Calculated properties

[r²SCAN] Ca2CdSb2 (space group Pnma), (010) surface, 9.2 Å film: ionization potential = 4.22 eV
[HSE06] TaRhZn2 (space group P4mm), neutral Zn-on-Rh antisite, 32-atom cell: density of states within about 0.4 eV of the Fermi level = 0.343 states/eV per atom
[GAM] Pb5Sn2Se7 (space group C2/m), N substituting for Se (site 4 of 4), 1 in 14 (remark: doubtful: the cells may differ in a second way, such as a distortion that only some of them made, so their differences needn't come from the stated change): substitution energy = 3.41 eV
[PBEsol] cubic ruthenium zinc antimonide (Ru9Zn7Sb8) (space group #225), Mg replacing Zn (8-fold site), 1 in 7: density of states within about 0.4 eV of the Fermi level = 0.732 states/eV per atom
[PBEsol] hexagonal Ru5Ni3 intermetallic (space group #187), (11-20) surface, 5.3 Å film: density of states within about 0.2 eV of the Fermi level = 1.693 states/eV per atom
[HSE06] triclinic rubidium copper zirconium sulfide (Rb2Cu2ZrS4) (space group #2), Ba replacing Rb, 1 in 6 (remark: doubtful: it includes the strain energy of another functional's geometry): substitution energy = -1.00 eV
[PBEsol] orthorhombic Y5Ga2Sn intermetallic (space group #69), neutral Y vacancy defect (14-fold site), 32-atom cell (remark: doubtful: it relaxed to a cell whose proportions differ from the given one's by over 8%): density of states within about 0.4 eV of the Fermi level = 0.973 states/eV per atom
[rev-vdW-DF2] V2SeS3H2 (space group Pm): volume = 13.6 Å³ per atom
[PBEsol] rhombohedral HoOF(0001) surface (space group #166), 18.8 Å film: surface energy = 1.12 J/m²
[HSE06] rhombohedral Pt2NiAl3 intermetallic (space group #160), neutral Pt vacancy defect (next to 5 Al and 3 Ni), 24-atom cell, from the pure elements (remark: doubtful: it includes the strain energy of another functional's geometry): formation energy = 2.73 eV
[PBEsol] orthorhombic sodium gold cobalt oxide (Na2AuCoO4) (space group #38) (remark: not the ground state): formation energy = -1.00 eV per atom
[r²SCAN] monoclinic scandium sulfide (Sc6S5) (space group #12), neutral Sc vacancy defect (site 2 of 2), 33-atom cell: density of states within about 0.4 eV of the Fermi level = 0.469 states/eV per atom